Calculated properties

Formula	Space group	Method	Remark	Mixing enthalpy with respect to Pa3̄ PdN₂ and Pa3̄ PdAs₂ [meV per atom]
As3 N1 Pd2	No. 4	SCAN	doubtful: it includes the strain energy of another functional's geometry	200.4